DFT results

According to PBE, PtCeBa2O6 in Fm-3m has a formation energy from the elements of -2.39 eV/atom.